Calculated properties

gaseous Co(CO)2(NO)(py)⁺, doublet, cation of: dicarbonyl(nitrosyl)(pyridine)cobalt | ωB97X-D3(BJ) | Co Hirshfeld charge 0.19 e | lowest sum of C and O Hirshfeld charges within one carbonyl ligand 0.16 e | most positive carbonyl ligand charge (Hirshfeld) 0.17 e | Hirshfeld charge on NO 0.12 e | Hirshfeld fragment charge, pyridine 0.37 e | Hirshfeld ρ_s(Co) 1.76